Computed values

optB86b-vdW run on PbSbF9 (space group C2/c) finished: mean atomic volume = 14 Å3/atom
Our DFT code (LDA) run on AlSb-on-Ga3InAs4 stack (Ga3InAs4 strain +0%, cation-first sequence) (remark: positive if it keeps its carrier in the second material) finished: offset between the valence band maxima = -0.570 eV, conduction band offset (CBO) = 1.07 eV
r2SCAN+U run on KBaFe2O6 (space group R-3m) finished: decomposition energy ΔEd (compound minus competing phases) = 61 meV/atom
r2SCAN run on YCu4Al (space group Cmmm, #65) finished: density = 6.80 g/cc, decomposition energy ΔEd (compound minus competing phases) = -8 meV/atom, cohesive energy per atom = 4.21 eV per atom, density of states at the Fermi energy = 0.46 per eV per atom
r2SCAN run on Li2BeCl4 (space group Fd-3m, #227) finished: formation energy per atom = -1.9 eV per atom; vs measured: Li2BeCl4 (phase not stated): formation enthalpy = -1320 kJ/mol (298 K)
VASP (PBEsol with hybrid band edges) run on CuAlO2:Zn ([Zn] = 10^17.6 cm⁻³, growth temperature 1100 °C, anion share 1, Cu share 1) finished: acceptor level EA = 0.541 eV, dopant supersaturation = -0.280 eV
LDA against the same mixture run on Ti3Ta2Ga2C4 (space group R-3m, #166), compare: mixture finished: LDA decomposition energy (compound minus competing-phase mixture) = 22 meV/atom
r2SCAN+rVV10 run on La2NiI (space group Pnma, #62), (100) facet finished: WF = 3.4 eV
r2SCAN+rVV10 run on ThPtSi (space group I41md, #109), (103) facet finished: specific surface energy = 1.9 J/m2
r2SCAN+rVV10 run on ZnInAlSe4 (space group I-4) finished: mean atomic volume = 25 Å3/atom
r2SCAN run on KLaSnH (space group Cmcm, #63) finished: formation energy per atom = -0.5 eV per atom
DD-r2SCANH with spin-orbit coupling run on Li2WO4 (space group I-42d, #122) finished: minimum direct energy gap less the fundamental gap with the dielectric-dependent hybrid DD-r²SCANH = 0.03 eV
r2SCAN with independent particles and G0W0's gap, at 589 nm run on SrY2O4 (space group Fd-3m, #227), gap: G0W0, wavelength: 589, thickness: 500 finished: n at 589 nm (for ħω < direct Eg) = 1.82, birefringence at 589 nm (if below the direct band gap) = 0.000
VASP (PBEsol) run on tantalum-doped WSe2 with a dopant concentration of 10^17.1 cm⁻³, annealed at 425 °C after growth at 600 °C, an anion share of 0.3 and a hydrogen partial pressure of 10^−3.5 bar finished: log₁₀(p/cm⁻³) = 17.02, acceptor level EA = 0.0789 eV, common logarithm of the solubility per cubic centimeter = 20.89, dopant supersaturation = -1.18 eV
r2SCAN run on YFeCoGe2 (space group I-4m2, #119) finished: density = 7.10 g/cc, cohesive energy per atom = 4.73 eV per atom, density of states at the Fermi energy = 0.31 per eV per atom
Our DFT code (PBE) run on Ir Σ5(310) GB with both B and Zr finished: ideal work of separation = 4.71 J/m2, grain-boundary segregation energy E_seg = -1.52 eV per solute, embrittling potency = -0.141 eV per solute